At the r2SCAN level, OSZr in P2_13 shows a share of O p in the valence edge of 14 %. According to r2SCAN+U fit to orders, mean field, KCrF3 (potassium chromium fluoride) in P3_121 (transition: Curie) has a mean-field Curie temperature by the fit to orders of 142 K.